DFT results

Within r²SCAN+rVV10, the reaction Mo(cht)(CO)3 → Mo(cht)(CO)2* + CO (Mo(cht)(CO)3 = tricarbonyl(cycloheptatriene)molybdenum) at a full inhibitor layer of (dimethylamino)trimethylsilane (bound by SiMe3(NMe2) + H* → SiC3H9* + C2H7N; 2.8 per nm²) on amorphous SiO2 with 4.1 OH per nm² (1.45 nm² cell) (remark: not checked against measurements; a spectator ligand has slipped on or left its metal; from a constrained structure, not a true saddle; one patch of a glass that a learned potential made; the slab has a lower form) is found to have an E_TS relative to the separated reactants of 2.45 eV, a barrier height measured from the adsorbed state of 3.06 eV and a change in transition-state energy on inhibition, inhibited minus uninhibited, most favourable site on each surface of 1.77 eV.

The reaction O-[C3H9Si]* + Hf(MeCp)2Me2 → O-Hf(MeCp)2Me* + [C3H9Si]Me (Hf(MeCp)2Me2 = dimethylbis(methylcyclopentadienyl)hafnium) at a full inhibitor layer of (dimethylamino)trimethylsilane (bound by SiMe3(NMe2) + H* → SiC3H9* + C2H7N; 2.5 per nm²), less one molecule per cell, on amorphous HfO2 surface bearing 6.7 OH groups per nm² (in-plane cell area 1.19 nm²) was studied in ωB97M-V//r²SCAN+rVV10 (remark: not checked against measurements; a higher saddle may lie on the way; an unconfirmed saddle; one patch of a glass that a learned potential made), where its E_TS relative to the separated reactants equals 2.12 eV and its barrier height measured from the adsorbed state equals 3.37 eV.

Within rev-vdW-DF2//r²SCAN+rVV10, the reaction C2H3O2* + H2 → AcOH + H* at a full inhibitor layer of acetic acid (bound by AcOH → C2H3O2* + ½ H2; 7.6 per nm²) on Ru(0001) (clean surface) (in-plane cell area 1.57 nm²) (remark: r2SCAN+rVV10 missed its lab check on layers' densities and losses) is found to have an E_TS relative to the separated reactants of 1.42 eV, a reaction energy to the adsorbed products, relative to the separated reactants of 0.86 eV, a reaction energy including product desorption, relative to the separated reactants of 1.55 eV, a ΔE, separated reactants → separated products, annealed surface of 1.03 eV and an E_des of the gaseous product of 0.69 eV.

The reaction [CHO2]* + MoCl5 → Cl* + [CHO2]MoCl4 at a full inhibitor layer of HCOOH (bound by HCOOH + NH2* → CHO2* + NH3; 4.3 per nm²), less one molecule per cell, on amorphous Si3N4 with 4.3 NH2 and 4.3 NH per 100 Å² of surface (in-plane cell area 1.16 nm²) was studied in rev-vdW-DF2//r²SCAN+rVV10 (remark: not checked against measurements; an unconfirmed saddle; its edge-sharing tetrahedra may be unusually reactive; one patch of a glass that a learned potential made; the slab has a lower form), where its E_TS relative to the separated reactants equals 0.51 eV and its barrier height measured from the adsorbed state equals 1.64 eV.

The reaction Mo(CO)6 → Mo(CO)5* + CO* at a full inhibitor layer of benzotriazole (bound by benzotriazole → C6H5N3*; 2.0 per nm²) on bare W(110) (1.48 nm² cell) was studied in rev-vdW-DF2//r²SCAN+rVV10 (remark: not checked against measurements; from a constrained structure, not a true saddle), where its E_TS relative to the separated reactants equals -0.85 eV and its change in transition-state energy on inhibition, inhibited minus uninhibited, most favourable site on each surface equals 3.99 eV.

The reaction MoOCl4 → MoOCl3* + Cl* at a full inhibitor layer of butanethiol (bound by BuSH → C4H9S* + ½ H2; 5.6 per nm²) on clean TiN(100) (in-plane cell area 1.78 nm²) was studied in r²SCAN+rVV10 (remark: not checked against measurements; from a constrained structure, not a true saddle; its electronic state is in doubt; the inhibitors move aside, over an unknown barrier; the reference layer relaxed to a lower form), where its E_TS relative to the separated reactants equals 1.17 eV and its change in transition-state energy on inhibition, inhibited minus uninhibited, most favourable site on each surface equals 6.62 eV.

The reaction O-[C4H12NSi]* + MoO2Br2 → O-MoOBr2(O[C4H12NSi])* at a full inhibitor layer of bis(dimethylamino)dimethylsilane (bound by SiMe2(NMe2)2 + H* → SiC4H12N* + C2H7N; 1.8 per nm²), less one molecule per cell, on amorphous Al2O3 with 7.2 OH per nm² (1.11 nm² cell) was studied in r²SCAN+rVV10 (remark: not checked against measurements; an unconfirmed saddle; one patch of a glass that a learned potential made; other bonds change too; the slab has a lower form), where its E_TS relative to the separated reactants equals -0.07 eV and its barrier height measured from the adsorbed state equals 1.49 eV.

The reaction HfCl4 → HfCl3* + Cl* at a full inhibitor layer of aniline (bound by aniline + OH* → C6H6N* + H2O; 3.6 per nm²) on w-CoO(0001) with a bridging OH density of 5.7 × 10¹⁴ cm⁻² (Co native oxide model) (in-plane cell area 1.40 nm²) was studied in rev-vdW-DF2//r²SCAN+rVV10 (remark: not checked against measurements; from a constrained structure, not a true saddle; its electronic state is in doubt; the constraint may raise the top; this method nearly closes the oxide's gap), where its E_TS relative to the separated reactants equals -1.81 eV, its barrier height measured from the adsorbed state equals 0.50 eV and its change in transition-state energy on inhibition, inhibited minus uninhibited, most favourable site on each surface equals 0.53 eV.